Computed values

Formula & Symmetry & Case & Functional & Remark & Result \\
\hline
trigonal zirconium tin platinum sulfide ZrSnPtS$_{6}$ & No. 156 & under +0.75% shear between [1$\bar{1}$00] and [0001] & r2SCAN+D3(BJ) & - & E$_{strained}$ − E$_{unstrained}$ 0.045 meV atom⁻¹; σ$_{shear}$ 0.089 GPa \\
hexagonal TaVCN & No. 186 & - & MS1 & - & V/N 10.1 Å³/atom \\
GaAlNP & P3m1 & +4.5% uniaxial strain along [0001] & HSE06 & - & V/N 15.8 Å³/atom \\
cubic Sm$_{2}$Rh$_{6}$BC & No. 225 & - & PBEsol+SOC & - & electronic density of states near the Fermi level (within about 0.4 eV) 1.779 states/eV per atom; largest on-site spin moment 5.137 μ_B; maximum on-site orbital magnetic moment (absolute value) 2.159 μ_B; enthalpy of mixing ΔH$_{mix}$ from the Pm$\bar{3}$m end members SmRh$_{3}$C and SmRh$_{3}$B -9.075 meV atom⁻¹ \\
tetragonal TaIrCoAl intermetallic & No. 99 & - & r2SCAN & - & calculated bandgap 0.00 eV \\
orthorhombic ordered BaS$_{0.2}$Se$_{0.8}$ & No. 71 & - & PBEsol & - & lowest optical-branch frequency at the BZ center (negative for an imaginary mode) 49.47 cm⁻¹; average high-frequency dielectric constant 5.400; n$_{avg}$ (long-wavelength limit, mean over directions) 2.324 \\
tetragonal WMoSn intermetallic & No. 139 & - & r2SCAN & - & V/N 18.7 Å³/atom \\
tetragonal ordered Ge$_{0.9}$Si$_{0.1}$ & No. 82 & - & r2SCAN & - & E$_{form}$ 0.00 eV/atom \\
Ta3Pd & Pm-3n & - & PBEsol & - & V/N 16.9 Å³/atom \\
trigonal ordered CdS$_{0.875}$Se$_{0.125}$ & No. 156 & - & PET-MAD-S 1.6 (machine-learned potential) & - & V/N 25.8 Å³/atom \\
TiSiC2 & P3m1 & at 6 GPa & PBEsol & - & lowest optical-branch frequency at the BZ center (negative for an imaginary mode) 207.2 cm⁻¹; average κ$_{L}$ at 300 K 85.58 W/(m K); phonon thermal conductivity κ$_{ph}$ in the plane normal to c at 300 K 101.1 W/(m K); lattice thermal conductivity κ$_{L}$ along c at 300 K 54.61 W/(m K); lattice thermal conductivity (κ$_{xx}$ + κ$_{yy}$ + κ$_{zz}$)/3 at 300 K with one isotope per element 90.97 W/(m K) \\
Rb2NaLiTe2 & P-4m2 & on the lattice of Cs2NaLiTe2 & HSE06 & - & calculated bandgap 2.78 eV \\
trigonal MgZn$_{2}$SeTe$_{2}$ & No. 156 & under uniaxial strain of +2.4% in the [0001] direction & r2SCAN & - & V/N 28.4 Å³/atom \\
orthorhombic francium sodium bromide FrNa$_{4}$Br$_{5}$ & No. 71 & - & PBEsol & - & V/N 31.5 Å³/atom \\
trigonal beryllium cadmium sulfide BeCd$_{2}$S$_{3}$ & No. 164 & - & PBEsol & without LO-TO splitting & highest-frequency Γ mode without LO–TO splitting 393 cm⁻¹ \\
monoclinic TiSnS$_{2}$Te$_{2}$ & No. 5 & - & TM & doubtful & electron effective mass 1.25 m0 \\